Calculated properties

ZnRbCsSe (F-43m, #216)
functional: r2SCAN+D3(BJ)-ATM
remark: without LO-TO splitting
highest optical phonon frequency at Γ: 92 cm^-1

HfTeF2 (R3m)
functional: r2SCAN
harmonic average of the effective mass of holes over crystal directions: 0.327 m₀

K3InNb2O8 (P-3m1)
functional: PBEsol
formation energy per atom: -2.26 eV per atom

Li2RbSbBr6 (R-3, #148), (0001) biaxial strain, ε = +0.8%
functional: PBEsol
softest optical mode frequency at q = 0 (negative if unstable): 39.57 cm^-1

C11b MoGe2
functional: PBEsol+DMFT
max. long-lived d moment (PM state): 0.089 μB
max. instantaneous d moment: 1.710 μB
quasiparticle mass enhancement: 1.068

Na2ZrF6 (P-31m)
functional: vdW-DF3-opt2
remark: doubtful
harmonic average of the effective mass of holes over crystal directions: 8.397 m₀

Ti3C (Cmmm, #65)
functional: r2SCAN
average volume per atom: 14.5 Å³/atom

ordered CaCd0.5Zn0.5Se2 (Amm2, #38)
functional: RS-DDH
calculated minimum vertical band gap: 2.980 eV

PdBaAs2 (Cmcm, #63)
functional: PBEsol
density of states within about 0.2 eV of the Fermi energy: 0.323 states/eV per atom

YB (R-3m, #166)
functional: r2SCAN
average volume per atom: 17.2 Å³/atom

BaB2SiS6 (P1, #1)
functional: PBEsol
formation energy per atom: -0.96 eV per atom

ZnBeSe2 (Pna2_1, #33), pressurized to 6 GPa
functional: B1WC
calculated minimum vertical band gap: 3.905 eV

anatase TiO2 (I41/amd)
functional: r2SCAN
formation energy per atom: -3.37 eV per atom
observed: formation enthalpy -939.7 kJ/mol, or -3.246 eV/atom (anatase, 298 K)

PdV (P4/mmm, #123)
functional: HISS+SOC
Debye temperature from elastic constants: 407.6 K

TaNb2C3 (Immm, #71)
functional: PBEsol+DMFT
max. long-lived d moment (PM state): 0.077 μB
max. instantaneous d moment: 1.655 μB
quasiparticle mass enhancement: 1.045

GaAgPtPd (I4/mmm, #139)
functional: r2SCAN+SOC
density of states within about 0.2 eV of the Fermi energy: 0.263 states/eV per atom